Simulation summary

HSE06 (partly with r2SCAN force constants) + T-matrix and Boltzmann transport run on 4H-SiC in P63mc, Ga on C's site, 4H polytype, hexagonal (h) C site, charge -1, no free-carrier scattering, 1e20 defects/cm³, averaged over directions (remark: the same calculation in r2SCAN missed its lab check on dopants that give free carriers; the defect's scattering is probably a little low) finished: phonon thermal conductivity k_ph at 300 K for a Casimir length of 20 nm = 24.3 W m-1 K-1, phonon thermal conductivity k_ph at 300 K for a Casimir length of 100 nm = 49.9 W m-1 K-1, phonon thermal conductivity k_ph at 300 K for a Casimir length of 1000 nm = 84.8 W m-1 K-1